1. Co2ScSn in Fm-3m, (001)-plane biaxial strain: +3%, cell clamped out of plane: hybrid DFT (HSE06) computed Eg 0.00 eV